Calculations on Pm-3m TlCl(110) on P63/mmc YCuO2(10-10) with r2SCAN+rVV10 with HSE06 band edges yield a valence offset (film less substrate) of -0.619 eV and a conduction offset (film less substrate) of -2.28 eV.
With r2SCAN+rVV10, we obtain for LiZn (111) [Fd-3m] on CdF2 (111) [Fm-3m] (remark: this method failed a lab check: work of separation) a work of separation of 1.08 J/m².
With r2SCAN+rVV10, we obtain for Cu (111) [Fm-3m] on Li3Sb (111) [Fm-3m] (remark: this method failed a lab check: work of separation) a work of separation of 1.17 J/m².
With r2SCAN+rVV10 with HSE06 band edges, we obtain for a LiI (110) [Fm-3m]/Li2Se (110) [Fm-3m] heterostructure, lattice match 2 a valence offset (film less substrate) of -0.340 eV and a conduction offset (film less substrate) of 0.947 eV.
Calculations on PbHg3CdZn4Sn3O16 (space group P2, no. 3) with hybrid DFT (HSE06) yield a calculated least direct gap of 1.23 eV and a calculated band gap with spin-orbit coupling of 1.18 eV.
Calculations on a LaInO3 (001) [Pnma]/BaSnO3 (110) [Pm-3m] heterostructure, lattice match 2 with r2SCAN+rVV10 with HSE06 band edges yield a valence offset (film less substrate) of 0.728 eV and a conduction offset (film less substrate) of 2.49 eV. As measured, the interface of BaSnO3 with LaInO3 (perovskite) has a conduction band offset of 1.6 eV (in size, approximate).
With r2SCAN+rVV10 with HSE06 band edges, we obtain for WSSe on HfSe2 (remark: this method failed a lab check: barrier for holes) a hole barrier from the lower sheet into the upper of -0.625 eV.
Calculations on a SrSe (100) [Fm-3m]/BaS (100) [Fm-3m] heterostructure with r2SCAN+rVV10 with HSE06 band edges yield a valence offset (film less substrate) of 0.512 eV and a conduction offset (film less substrate) of 0.386 eV.